DFT results

Q: What does HSE give for the B-B pair (B_Si–B_Si) in 3C-silicon carbide in F-43m, #216 (in its lowest form at each charge) (remark: the pair may not be bound; not checked against measurements)?
A: The change in defect formation energy at -1.5% volumetric strain under hydrostatic deformation, charge state -2, Fermi level at the VBM is -267 meV, the change in defect formation energy at +1.5% volumetric strain under hydrostatic deformation, charge state -2, Fermi level at the VBM is 256 meV, the E_f(ε) − E_f(0) for charge state q = -2 with E_F at the VBM, biaxial strain ε = -2% in the (001) plane, most favorable orientation is -656 meV, the E_f(ε) − E_f(0) for charge state q = -2 with E_F at the VBM, biaxial strain ε = +2% in the (001) plane, most favorable orientation is 138 meV, the strain-induced shift in formation energy for the lowest-energy defect orientation, uniaxial stress along [110], -1% strain, q = -2, E_F = E_VBM is -265 meV and the strain-induced shift in formation energy for the lowest-energy defect orientation, uniaxial stress along [110], +1% strain, q = -2, E_F = E_VBM is 35 meV.